First-principles data

## IrPtNi₆Si₈ (Pm, no. 6)
PET-OMat-S (machine-learned potential) results
bulk modulus: 171 GPa

## CsCl-type CaHg (Pm-3m)
PBE results
bulk modulus: 36 GPa

## LuTaO₄ (I4̄m2, no. 119)
MACE-MPA-0 (machine-learned potential) results
bulk modulus: 170 GPa

## NbWAl₆ (Cmmm, no. 65)
r²SCAN results
bulk modulus: 149 GPa

## Li₂Ba₂Cd₃Sn₃ (Cm, no. 8)
PET-OMAD-S (machine-learned potential) results
bulk modulus: 34 GPa

## Fe₃Pt₂Ni₅ (C2/m, no. 12)
EAM (force field) results
bulk modulus: 178 GPa

## cubic CsMnF₃
CHGNet 0.3.0 (machine-learned potential) results
bulk modulus: 64 GPa

## ordered Al₀.₇₅Ga₀.₂₅As (P3m1, no. 156)
MACE-MPA-0 (machine-learned potential) results
bulk modulus: 80 GPa

## NiCu₂Hg (P4/mmm, no. 123)
MACE-MPA-0 (machine-learned potential) results
bulk modulus: 124 GPa

## CoAgAl2 (P4/mmm)
SevenNet-l3i5 (machine-learned potential) results
bulk modulus: 129 GPa

## ordered Sn₀.₂Si₀.₈C (P3m1, no. 156)
GFN1-xTB (tight binding) results
bulk modulus: 199 GPa

## InGa₂PBi₂ (P3m1, no. 156)
PET-OMat-S (machine-learned potential) results
bulk modulus: 38 GPa

## Li₃SrInTe₄ (P4̄3m, no. 215)
PBE results
bulk modulus: 27 GPa

## Ba₂HfNbO₆ (P4/mmm, no. 123)
PET-MAD-S 1.6 (machine-learned potential) results
bulk modulus: 168 GPa

## AgCuAl₆ (P4/mmm, no. 123)
PET-OMAD-S (machine-learned potential) results
bulk modulus: 88 GPa

## Fe (Fm3̄m, no. 225)
PBEsol results
remark: doubtful
bulk modulus: 320 GPa
observed: Fe (bcc, Im-3m): bulk modulus = 173 GPa